First-principles data

- PaVI6 (space group P-31m): r2SCAN+U+rVV10 Nv at room temperature 8e+20 cm⁻³, separation of the two highest valence bands in the VBM spin channel 1.01 eV, splitting between the highest spin-up and highest spin-down valence states 1.30 eV
- RbV(HPO3)2 (space group Cmc21): r2SCAN+U Nv at room temperature 1.7e+20 cm⁻³, separation of the two highest valence bands in the VBM spin channel 0.00 eV, splitting between the highest spin-up and highest spin-down valence states 1.63 eV
- YPuS₃ (space group Pnma): r2SCAN Nv at room temperature 8.9e+19 cm⁻³, separation of the two highest valence bands in the VBM spin channel 0.00 eV, splitting between the highest spin-up and highest spin-down valence states 0.83 eV
- HgMnBr₄ (space group R3̄m): r2SCAN+U+rVV10 Nv at room temperature 1.4e+20 cm⁻³, separation of the two highest valence bands in the VBM spin channel 0.00 eV, splitting between the highest spin-up and highest spin-down valence states 0.13 eV
- Cu₆VWSe₈ (space group F4̄3m): r2SCAN Nv at room temperature 1.7e+20 cm⁻³, separation of the two highest valence bands in the VBM spin channel 1.12 eV, splitting between the highest spin-up and highest spin-down valence states 0.99 eV
- NaHgNpCl₆ (space group P312): r2SCAN+rVV10 Nv at room temperature 5.3e+20 cm⁻³, separation of the two highest valence bands in the VBM spin channel 1.12 eV, splitting between the highest spin-up and highest spin-down valence states 2.47 eV
- InVSbF₆ (space group P3): r2SCAN+U+rVV10 Nv at room temperature 5.1e+20 cm⁻³, separation of the two highest valence bands in the VBM spin channel 0.00 eV, splitting between the highest spin-up and highest spin-down valence states 1.22 eV
- Ni₅(Se₂O₅)₂(HSeO₃)₂Cl₄ (space group C2/c): r2SCAN+U Nv at room temperature 2.6e+20 cm⁻³, separation of the two highest valence bands in the VBM spin channel 0.00 eV, splitting between the highest spin-up and highest spin-down valence states 0.22 eV
- Na₂Mg(H₂P₂O₇)₂·4H₂O (space group P2₁/m): r2SCAN+rVV10 Nv at room temperature 1.6e+21 cm⁻³, energy separation between the two highest valence bands 0.00 eV
- Cs₂KGdI₆ (space group Fm3̄m): r2SCAN+rVV10 Nv at room temperature 3.4e+20 cm⁻³, separation of the two highest valence bands in the VBM spin channel 0.00 eV, splitting between the highest spin-up and highest spin-down valence states 0.01 eV
- Fe₂GaO₂(BO₃) (space group Pbam): r2SCAN+U Nv at room temperature 4.3e+20 cm⁻³, separation of the two highest valence bands in the VBM spin channel 0.00 eV, splitting between the highest spin-up and highest spin-down valence states 0.28 eV
- EuLuCuTe3 (space group Cmcm): r2SCAN+rVV10 Nv at room temperature 4.1e+20 cm⁻³, separation of the two highest valence bands in the VBM spin channel 0.00 eV, splitting between the highest spin-up and highest spin-down valence states 0.55 eV
- Fe₅O₄F₈ (space group Cmmm): r2SCAN+U Nv at room temperature 1.5e+20 cm⁻³, separation of the two highest valence bands in the VBM spin channel 0.29 eV, splitting between the highest spin-up and highest spin-down valence states 0.06 eV
- KTi₂Br₆ (space group C2/m): r2SCAN+U+rVV10 Nv at room temperature 4.3e+20 cm⁻³, separation of the two highest valence bands in the VBM spin channel 0.44 eV, splitting between the highest spin-up and highest spin-down valence states 2.07 eV
- TlBiCoCl₆ (space group P312): r2SCAN+U+rVV10 Nv at room temperature 2.5e+19 cm⁻³, separation of the two highest valence bands in the VBM spin channel 0.51 eV, splitting between the highest spin-up and highest spin-down valence states 0.19 eV
- Mn₃OF₈ (space group Cc): r2SCAN+U Nv at room temperature 2.4e+20 cm⁻³, separation of the two highest valence bands in the VBM spin channel 0.01 eV, splitting between the highest spin-up and highest spin-down valence states 1.03 eV
- FrAgPuS3 (space group Cmcm): r2SCAN+rVV10 Nv at room temperature 6.3e+19 cm⁻³, separation of the two highest valence bands in the VBM spin channel 0.22 eV, splitting between the highest spin-up and highest spin-down valence states 0.42 eV
- Rb3Mn2PaO8 (space group C2): r2SCAN+U Nv at room temperature 1.4e+20 cm⁻³, separation of the two highest valence bands in the VBM spin channel 0.23 eV, splitting between the highest spin-up and highest spin-down valence states 1.65 eV
- C₁₂H₂₈N₆NiS₂ (space group P1̄): r2SCAN+rVV10 Nv at room temperature 1.9e+20 cm⁻³, separation of the two highest valence bands in the VBM spin channel 0.24 eV, splitting between the highest spin-up and highest spin-down valence states 0.44 eV
- KPuO2 (space group P63/mmc): r2SCAN Nv at room temperature 5.5e+19 cm⁻³, separation of the two highest valence bands in the VBM spin channel 0.00 eV
- PbGaPuO₅ (space group C2/c): r2SCAN Nv at room temperature 2.8e+20 cm⁻³, separation of the two highest valence bands in the VBM spin channel 0.03 eV, splitting between the highest spin-up and highest spin-down valence states 0.69 eV
- CuPuH₂Cl₈ (space group P1̄): r2SCAN+rVV10 Nv at room temperature 2.4e+20 cm⁻³, separation of the two highest valence bands in the VBM spin channel 0.03 eV, splitting between the highest spin-up and highest spin-down valence states 0.25 eV
- Rb₂MnBr₅ (space group I4mm): r2SCAN+U+rVV10 Nv at room temperature 1.2e+20 cm⁻³, separation of the two highest valence bands in the VBM spin channel 0.14 eV, splitting between the highest spin-up and highest spin-down valence states 0.35 eV
- Ni₃Mn₃Te₂O₁₆ (space group Cm): r2SCAN+U Nv at room temperature 2.6e+20 cm⁻³, separation of the two highest valence bands in the VBM spin channel 0.64 eV, splitting between the highest spin-up and highest spin-down valence states 0.50 eV
- Ce3InS6 (space group P21212): r2SCAN Nv at room temperature 1.3e+21 cm⁻³, separation of the two highest valence bands in the VBM spin channel 0.00 eV, splitting between the highest spin-up and highest spin-down valence states 0.24 eV
- Na₂Ce₂US₆ (space group C2/m): r2SCAN+rVV10 Nv at room temperature 1.3e+21 cm⁻³, separation of the two highest valence bands in the VBM spin channel 0.00 eV, splitting between the highest spin-up and highest spin-down valence states 0.59 eV
- Sr₂Am(PO₄)₂ (space group R3̄m): r2SCAN Nv at room temperature 2.6e+21 cm⁻³, separation of the two highest valence bands in the VBM spin channel 0.00 eV
- Rb₂AgU₃S₈ (space group Cm): r2SCAN+rVV10 Nv at room temperature 1.2e+20 cm⁻³, separation of the two highest valence bands in the VBM spin channel 0.08 eV, splitting between the highest spin-up and highest spin-down valence states 0.62 eV
- Ba2NpCl8 (space group C2/m): r2SCAN+rVV10 Nv at room temperature 1.1e+21 cm⁻³, separation of the two highest valence bands in the VBM spin channel 0.00 eV, splitting between the highest spin-up and highest spin-down valence states 0.16 eV
- 2H-SrCoO₃: r2SCAN+U Nv at room temperature 9.9e+19 cm⁻³, separation of the two highest valence bands in the VBM spin channel 0.26 eV, splitting between the highest spin-up and highest spin-down valence states 0.33 eV
- InSn₂VCl₈ (space group P1̄): r2SCAN+U+rVV10 Nv at room temperature 2.8e+20 cm⁻³, separation of the two highest valence bands in the VBM spin channel 0.15 eV, splitting between the highest spin-up and highest spin-down valence states 0.16 eV
- Cs₂WBrF₆ (space group C2/m): r2SCAN+U Nv at room temperature 6.6e+20 cm⁻³, separation of the two highest valence bands in the VBM spin channel 0.05 eV, splitting between the highest spin-up and highest spin-down valence states 0.14 eV